## Ce1 Cl7 Li3 (Cm)
r2SCAN+rVV10 results
mean Bader charge (Li): 0.91 e
mean Bader charge (Ce): 2.23 e
mean Bader charge (Cl): -0.71 e

## As1 Cl6 Cu1 Tl2 (Fm-3m)
r2SCAN with spin–orbit coupling results
valence spin splitting: 0.00 meV
valence spin splitting coefficient α: 0.00 eV Å
conduction spin splitting: 0.00 meV
conduction spin splitting coefficient α: 0.00 eV Å

## FeSi-type chromium monosilicide
r2SCAN results
mean Bader basin volume (Cr): 10.5 Å³
mean Bader basin volume (Si): 14.1 Å³

## Bi2CdRhO6 (R3)
r2SCAN results
mean Bader charge (Bi): 1.96 e
mean Bader charge (Cd): 1.30 e
mean Bader charge (Rh): 1.53 e
mean Bader charge (O): -1.13 e